First-principles data

Formula; Symmetry; Case; Theory; Volume [Å³ per atom]
monoclinic Al1 P1 S2 Te2; C2, no. 5; +3% biaxial strain in the (001) plane; PBE+D3(BJ); 29.0